Calculated properties

| Crystal | Symmetry | System | measured | Theory | Remark | Calculated energy band gap [eV] |
|---|---|---|---|---|---|---|
| Zr3N4 | R-3m, No. 166 | -0.8% biaxial strain in the (0001) plane | unstrained Zr3N4 (cubic (c-Zr3N4), I-43d): band gap 1.6 eV | DFT-HSE06 | - | 1.8 |
| Ca2FeWO6 | Fm-3m | - | - | DFT-HSE06 | doubtful: the run may have ended in a false, metastable or unconverged electronic or spin state | 2.8 |